Compound	Space group	observed	Method	Static dielectric constant
AlCCl$_2$NS	Pm	-	r²SCAN+rVV10	6
ordered Cd$_{0.5}$Zn$_{0.5}$Sb$_2$	F222	-	r²SCAN+rVV10	31
S$_4$SiSr$_2$	P2$_1$	-	r2SCAN meta-GGA	14
NaN3	C2/m	NaN3 (R-3m): static permittivity = 6.4	HSE06 hybrid DFT	5